First-principles data

tetragonal MnFe$_{2}$PdCo$_{2}$ (#99) by MACE-MPA-0 (machine-learned potential) (remark: without LO-TO splitting) → highest phonon wavenumber at q = 0 (without LO–TO splitting) 246 cm⁻¹
trigonal C$_{6}$H$_{16}$ClN (#159), under 0.5 GPa by rVV10 (remark: without LO-TO splitting) → highest phonon wavenumber at q = 0 (without LO–TO splitting) 3049 cm⁻¹
C6H8FNTe2 (P4_1, no. 76) by rVV10 (remark: without LO-TO splitting) → highest phonon wavenumber at q = 0 (without LO–TO splitting) 3264 cm⁻¹
triclinic ZnAl$_{3}$AsSe$_{4}$ (#1) by PET-MAD-S 1.6+D3(BJ) (machine-learned potential) (remark: without LO-TO splitting) → highest phonon wavenumber at q = 0 (without LO–TO splitting) 387 cm⁻¹
monoclinic C$_{2}$H$_{6}$Zn (#14) by HSE06+D3 (remark: without LO-TO splitting) → highest phonon wavenumber at q = 0 (without LO–TO splitting) 3123 cm⁻¹
monoclinic K$_{2}$TiBr$_{4}$I$_{2}$ (#12) by PET-OMat-S (machine-learned potential) (remark: without LO-TO splitting) → highest phonon wavenumber at q = 0 (without LO–TO splitting) 247 cm⁻¹
LiFe3C (Pm-3m) by SevenNet-l3i5 (machine-learned potential) (remark: without LO-TO splitting) → highest phonon wavenumber at q = 0 (without LO–TO splitting) 632 cm⁻¹
tetragonal Mg$_{3}$Lu$_{4}$Al (#123) by DFT-PBEsol (remark: without LO-TO splitting) → highest phonon wavenumber at q = 0 (without LO–TO splitting) 233 cm⁻¹
orthorhombic Ru$_{3}$Ni (#44) by SevenNet-0 (machine-learned potential) (remark: without LO-TO splitting) → highest phonon wavenumber at q = 0 (without LO–TO splitting) 268 cm⁻¹
rhombohedral AuPd$_{4}$ (#166) by EAM (force field) (remark: without LO-TO splitting) → highest phonon wavenumber at q = 0 (without LO–TO splitting) 202 cm⁻¹
orthorhombic AgCuCoSn (#47) by SG4 (remark: without LO-TO splitting) → highest phonon wavenumber at q = 0 (without LO–TO splitting) 221 cm⁻¹
rhombohedral PbRhF$_{6}$ (#148) by SevenNet-l3i5 (machine-learned potential) (remark: without LO-TO splitting) → highest phonon wavenumber at q = 0 (without LO–TO splitting) 498 cm⁻¹
Zr4HgC2Bi (P-6m2) by MACE-MPA-0 (machine-learned potential) (remark: without LO-TO splitting) → highest phonon wavenumber at q = 0 (without LO–TO splitting) 445 cm⁻¹
SnGeC4 (Cm) by PET-OMAD-S (machine-learned potential) (remark: without LO-TO splitting) → highest phonon wavenumber at q = 0 (without LO–TO splitting) 1310 cm⁻¹
tetragonal UAsTe (#129) by DFT-PBEsol (remark: without LO-TO splitting) → highest phonon wavenumber at q = 0 (without LO–TO splitting) 193 cm⁻¹
trigonal K$_{2}$AgF$_{3}$ (#164) by DFT-PBEsol (remark: without LO-TO splitting) → highest phonon wavenumber at q = 0 (without LO–TO splitting) 281 cm⁻¹
trigonal Po (#154) by PET-MAD-S 1.6 (machine-learned potential) (remark: without LO-TO splitting) → highest phonon wavenumber at q = 0 (without LO–TO splitting) 82 cm⁻¹
orthorhombic Sr$_{4}$Ni$_{3}$P (#25) by DFT-PBEsol (remark: without LO-TO splitting) → highest phonon wavenumber at q = 0 (without LO–TO splitting) 359 cm⁻¹
rhombohedral Pb$_{6}$Si$_{3}$C (#160) by PET-MAD-S 1.6 (machine-learned potential) (remark: without LO-TO splitting) → highest phonon wavenumber at q = 0 (without LO–TO splitting) 451 cm⁻¹
monoclinic RhCu$_{7}$ (#10) by PET-OMat-S (machine-learned potential) (remark: without LO-TO splitting) → highest phonon wavenumber at q = 0 (without LO–TO splitting) 268 cm⁻¹
monoclinic Na$_{2}$LiBi$_{3}$ZrS$_{8}$ (#12) by PET-OMat-S (machine-learned potential) (remark: without LO-TO splitting) → highest phonon wavenumber at q = 0 (without LO–TO splitting) 290 cm⁻¹
V3C (Pnma) by PET-OMAD-S (machine-learned potential) (remark: doubtful: it relaxed to a cell whose proportions differ from the given one's by over 8%; without LO-TO splitting) → highest phonon wavenumber at q = 0 (without LO–TO splitting) 630 cm⁻¹
rhombohedral LiSc$_{4}$Ru$_{2}$ (#166) by DFT-PBEsol (remark: without LO-TO splitting) → highest phonon wavenumber at q = 0 (without LO–TO splitting) 403 cm⁻¹
triclinic C$_{6}$H$_{4}$F$_{4}$Br$_{2}$As$_{2}$ (#2) by PET-MAD-S 1.6+D3(BJ) (machine-learned potential) (remark: without LO-TO splitting) → highest phonon wavenumber at q = 0 (without LO–TO splitting) 3167 cm⁻¹
V2Se3 (R-3) by PET-OMat-S (machine-learned potential) (remark: without LO-TO splitting) → highest phonon wavenumber at q = 0 (without LO–TO splitting) 277 cm⁻¹
rhombohedral Au$_{3}$In$_{2}$ (#166) by PET-MAD-S 1.6 (machine-learned potential) (remark: doubtful: it relaxed to a cell whose proportions differ from the given one's by over 8%; without LO-TO splitting) → highest phonon wavenumber at q = 0 (without LO–TO splitting) 127 cm⁻¹
monoclinic W$_{2}$Hf$_{2}$C$_{3}$ (#12) by PET-OMat-S (machine-learned potential) (remark: without LO-TO splitting) → highest phonon wavenumber at q = 0 (without LO–TO splitting) 741 cm⁻¹
orthorhombic Ca$_{3}$NbN$_{3}$ (#63) by DFT-PBEsol (remark: without LO-TO splitting) → highest phonon wavenumber at q = 0 (without LO–TO splitting) 770 cm⁻¹
beta-Mn2V2O7 (C2/m), -2.4% biaxial strain in the (001) plane, other dimensions held by PET-OMat-S (machine-learned potential) (remark: without LO-TO splitting) → highest phonon wavenumber at q = 0 (without LO–TO splitting) 866 cm⁻¹
monoclinic MnFe$_{2}$Co$_{3}$ (#12) by MACE-MPA-0 (machine-learned potential) (remark: without LO-TO splitting) → highest phonon wavenumber at q = 0 (without LO–TO splitting) 252 cm⁻¹
trigonal ZrTaNb (#156) by DFT-PBEsol (remark: without LO-TO splitting) → highest phonon wavenumber at q = 0 (without LO–TO splitting) 151 cm⁻¹
triclinic C$_{25}$H$_{20}$BrNO$_{3}$ (#1), under 1.5 GPa by rVV10 (remark: without LO-TO splitting) → highest phonon wavenumber at q = 0 (without LO–TO splitting) 3190 cm⁻¹